{"compound": "WTa (100)", "space_group": "P1̄", "system": "10.5 Å film", "method": "r2SCAN+rVV10", "surface energy [J m⁻²]": 3.73}